Calculated properties

compound & space group & system & theory & E$_{surf}$ [J m⁻²] \\
\hline
Hg2Nb2O7 & Fd-3m & (210) surface & r2SCAN & 1.00 \\
Ca$_{3}$Hf$_{7}$C$_{7}$O$_{3}$(001) & P4/mmm, tetragonal & - & r2SCAN & 0.64 \\
PbO$_{2}$(0001) & P$\bar{3}$m1, trigonal & - & r2SCAN & 0.05 \\
Mn$_{2}$GaB$_{2}$(111) & Cmmm, orthorhombic & - & r2SCAN & 1.71 \\
B$_{5}$C$_{2}$N$_{5}$(110) & Cm, monoclinic & - & r2SCAN & 1.13 \\
KSc$_{3}$O$_{5}$(100) & Pnma, orthorhombic & - & r2SCAN+rVV10 & 0.95 \\
CoHfN$_{2}$(0001) & P3m1, trigonal & - & r2SCAN & 1.79 \\
CaCl2 & Pa-3 & (110) surface & r2SCAN+rVV10 & 0.45 \\
HgVO$_{3}$(001) & P$\bar{1}$, triclinic & - & r2SCAN+rVV10 & 0.95 \\
Co4GaGeAs2 & Pm & (111) surface & r2SCAN+rVV10 & 1.81 \\
Zn2PCl & Pna21 & (010) surface & r2SCAN & 0.38 \\
Ba$_{2}$GaTaO$_{6}$(211) & Fm$\bar{3}$m, cubic & - & r2SCAN & 1.25 \\
NaY$_{2}$S$_{3}$(0001) & P$\bar{3}$m1, trigonal & same orientation, cut at a different position & PBEsol & 0.73 \\
LiTb$_{4}$Ni(001) & Cmc2$_{1}$, orthorhombic & - & r2SCAN & 0.72 \\
Ti$_{3}$Os$_{2}$SnO(111) & Fd$\bar{3}$m, cubic & - & r2SCAN & 1.73 \\
ZrIrZn(110) & Cmcm, orthorhombic & - & LDA & 1.95 \\